Computed values

At the HSE06 level, a manganese interstitial defect paired with substitutional gold in Si (in its lowest form at each charge) shows a hydrostatic strain-induced shift in formation energy for charge state q = +1 at ΔV/V = -1.5%, with E_F at the valence band maximum of 114 meV, a hydrostatic strain-induced shift in formation energy for charge state q = +1 at ΔV/V = +1.5%, with E_F at the valence band maximum of -112 meV, a strain-induced change in formation energy of the defect in charge state +1 with the Fermi level at the valence band maximum, most favourable orientation, (001) biaxial strain of -2% of 200 meV, a strain-induced change in formation energy of the defect in charge state +1 with the Fermi level at the valence band maximum, most favourable orientation, (001) biaxial strain of +2% of -67 meV, a formation energy at -1% strain under [110] uniaxial stress relative to the unstrained crystal, charge state +1, energetically most favourable orientation, Fermi level at the valence band maximum of 81 meV and a formation energy at +1% strain under [110] uniaxial stress relative to the unstrained crystal, charge state +1, energetically most favourable orientation, Fermi level at the valence band maximum of -47 meV.
According to RPBE ΔSCF on r2SCAN+rVV10 geometries, a Cl atom (in Cl3Si; bonded to Si) of the adsorbed product of the step SiCl4 → SiCl3* + Cl* on bare Rh(111) (coverage 1.01 per nm²) (remark: not checked against measurements; the product may have lower forms) has a Cl 2p3/2 binding energy shift relative to Cl bonded to Si in gas-phase SiCl4 (work function of the adsorbate-free surface added) of -2.55 eV.
At the CCSD(T)//ωB97X-D3(BJ) level, gaseous Pt(CO)3(NH3) (name: amminetricarbonylplatinum) (remark: not checked against measurements) shows an IE_v of 8.47 eV, an adiabatic ionization potential of 7.48 eV, an EA_vert of 0.30 eV, an EA (adiabatic, anion made up of loosely associated fragments) of 1.26 eV and a vertical photodetachment energy of the anion (loosely associated fragments) of 1.45 eV.
According to r2SCAN on r2SCAN+rVV10 geometries, a free-standing HfO2 slab (parent phase: polar orthorhombic Pca21, orientation: (111), cation layers: 5) (polar axis c, with 2 × (O replaced by 2 F) on each face per 45 Å² cell) (remark: not checked against measurements; includes the effect of the field from its faces' net charge) has an area-normalized excess energy ΔE/2A (average of both faces, relative to the crystal and free HF and H2O at 0 K) of -0.054 J m⁻² and an energy with respect to the bulk monoclinic (P21/c) phase and isolated HF and H2O molecules at 0 K of 46.6 meV per cation.
At the HSE06 ΔSCF on r2SCAN+rVV10 geometries level, a surface O atom (bonded to H and 2 Al, and to Al of the adsorbate; level with the adsorbate-free surface's top heavy atom) beside the adsorbed product of the step O-AlMeCl* + O3 → O-AlCl(CH2-OOOH)* (earlier: AlMe2Cl monomer binds at O-H and loses Me as CH4) on hydroxylated (0001) surface of α-Al2O3 with a bridging OH density of 15.3 nm⁻² (coverage 0.73 per nm²) (remark: its lab check passed, but had no case like this; the product may have lower forms) shows an O 1s core ionization energy (relative to the vacuum level of the surface with no adsorbate, calibrated using one experimental peak) of 536.59 eV and an O 1s chemical shift referenced to the substrate's own O 1s line of 2.43 eV.
At the HSE06 level, substitutional gold on the hafnium site in hafnium zirconium oxide HfZrO4 (Pc, No. 7) (net spin 0 μB at charge -1 and 1 μB at charge -2) (remark: such values missed their lab check) shows an emission bandwidth at 0 K for electron capture by a center of charge -1 of 0.64 eV.
According to r2SCAN on r2SCAN+rVV10 geometries, a surface O atom (bonded to H and Si, and to Y of the adsorbate; donating an H bond to O; 0.1 Å below the adsorbate-free surface's top heavy atom) beside the adsorbed product of the step O-H* + Y(MeCp)3 → O-Y(MeCp)2* + MeCpH on SiO2(101) (α-cristobalite, single SiOH: 4.9 nm⁻²) (coverage 0.61 per nm²) (remark: the product may have lower forms) has a Bader effective charge of oxygen in the ground state of -1.49 e and a Bader charge on O in the core-hole state, including the charge of the hole of -0.91 e.
At the HISS level, substitutional chromium on the lanthanum site in A-La2O3 (net spin 5 μB at charge -2 and 4 μB at charge -3) (remark: one charge is never the lowest (negative U); the spin is unsure; it has rearranged away from the named sites; from an extrapolated curve; such values missed their lab check) shows a relaxation energy in charge state -3, from the equilibrium geometry of charge state -2 of 1.00 eV and a Huang–Rhys factor on the q = -3 potential energy surface, starting from the q = -2 structure of 51.
According to HSE06, a missing oxygen atom paired with substitutional lithium on the gallium site in monoclinic Ga2O3 (charge +1, spin 1/2, on the Ga site with 4 O at a mean 1.84 Å and the O site with 3 Ga at a mean 1.91 Å, about C1 symmetry, nucleus: Ga with 4 O at 1.83 to 1.89 Å, 1.89 Å from the atom with the most spin) has an atomic spin population (Voronoi partitioning) of -0.006 electrons, a net s-electron spin within the atom's projector augmented-wave sphere of -0.005 electrons, an atomic p spin population ρ_p (PAW sphere) of -0.010 electrons and a N_d↑ − N_d↓ in the atom's PAW sphere of 0.005 electrons.
At the r2SCAN ΔSCF level, the O atom (of those within 4 Å) whose 1s level changes most at an O vacancy (charge 0) in amorphous InGaZnO4 with a low mass density of 5.24 g cm⁻³ (remark: not checked against measurements; a learned potential made the glass; some sites aren't minima in HSE06; some sites include a lasting rearrangement of the glass) shows an avg. ΔBE(O 1s) (33 sites, vs. mean O BE of the defect-free film) of 0.06 eV, an O 1s core-level binding energy shift relative to the O average in the defect-free film (minimum over 33 sites) of -0.76 eV, an O 1s binding energy minus its mean over O atoms in the defect-free film, highest of 33 sites of 0.91 eV and a 1σ scatter in ΔE_B(O 1s) over 33 sites of 0.44 eV.
According to HISS, oxygen vacancy near the HfO2/Si(001) interface (2.7 Å into the amorphous HfO2 from interface 1, the upper (001) face of Si against HfO2, total charge 0, reaction: the O vacancy + H2 → 2 H on its cations) (remark: one path at one site in one model; the start was held apart, and is no minimum; the H2 is bound to the site; not checked against measurements) has a ΔE_rxn of -2.21 eV.
According to LAK on r2SCAN geometries, an O atom (bonded to 2 In, 1 Ga and 1 Zn; 3.34 Å from the defect) at an O vacancy (charge +2; the missing O was bonded to 2 In and 1 Ga; nearest metals Ga at 2.1 Å, In at 2.4 Å, In at 2.4 Å, In at 3.5 Å and Ga at 3.7 Å) in amorphous multicomponent oxide with In, Ga and Zn cations in a mole ratio of 3:2:1 (remark: such values missed their lab check; a learned potential made the glass) has a C_Q (e²qQ/h) of ¹⁷O of 3.17 MHz.
At the r2SCAN+rVV10 level, initially bare rutile SnO2(110), after replacing 3.1 O per nm² by S (1.29 nm² cell) (remark: sensitive to the slab's thickness) shows a VBM of the upper half of the slab vs. vacuum of -6.98 eV and a LUMO level of the upper half of the slab relative to vacuum of -5.56 eV.
According to HSE06, an As dangling bond (backed by two Ga and one In) with added OH near the interface of Al2O3 on In0.5Ga0.5As(110) (0.6 Å into the In0.5Ga0.5As from interface 1, the upper (110) face of In0.5Ga0.5As against Al2O3) (remark: one site in one model; the passivant doesn't stay bonded at the defect; the defect moves or rebonds away from this site; its depth differs with its charge) has a total spin moment in charge state -1 of 1 Bohr magnetons and a Hirshfeld spin on the main spin-bearing atom, As, q = -1 of 0.66 Bohr magnetons.
According to r2SCAN+rVV10, the etch step (*Ge)SiI3 + HCl(g) → *GeH + SiI3Cl(g) (HCl breaking the last Si-Ge back bond) on Ge(111), with one H on each top Ge atom (1.25 nm² cell) has a change in outward dipole moment per cell from the initial surface to the transition state of -0.17 e Å, a Hirshfeld charge on the reacting Ge atom at the transition state of 0.09 e, a Hirshfeld charge on the reacting Si atom at the transition state of 0.19 e, a Hirshfeld charge on the reacting Cl atom at the transition state of -0.21 e, a Hirshfeld charge on the reacting H atom at the transition state of -0.04 e and a dipole moment change Δμ_z per cell (z pointing out of the surface, after minus before the step, any volatile product removed) of 0.15 e Å.
At the LAK on r2SCAN geometries level, an O atom (bonded to 1 Ga and 3 Zn; 2.80 Å from the defect) at interstitial H (charge -1; as H on metal; nearest metals Ga at 1.5 Å, Ga at 2.6 Å, Ga at 2.8 Å, Ga at 3.1 Å and Zn at 3.1 Å) in amorphous gallium-zinc oxide (2:1 Ga:Zn) (remark: such values missed their lab check; a learned potential made the glass; usually not the lowest form at this charge; includes a lasting rearrangement of the glass) shows a C_Q (e²qQ/h) of ¹⁷O of 2.39 MHz.